Simulation summary

DFT (r2SCAN) run on SrYIr4 in F-43m, #216 finished: DOS within ~0.2 eV of E_F = 0.887 states/eV per atom, orientationally averaged unscreened plasma frequency = 3.403 eV, product of resistivity and electron mean free path, averaged over directions = 13.63 10⁻¹⁶ Ω m²
DFT (LDA) run on Cr3Rh in Pm-3m, #221 finished: DOS within ~0.2 eV of E_F = 1.366 states/eV per atom, mean Fermi speed = 4.075 10⁵ m/s
r2SCAN+D3(BJ) run on TiW2Sb in P42/mmc finished: DOS within ~0.2 eV of E_F = 0.480 states/eV per atom
HISS run on IrCoAl2 in Fm-3m finished: DOS within ~0.2 eV of E_F = 0.201 states/eV per atom, mean Fermi speed = 4.493 10⁵ m/s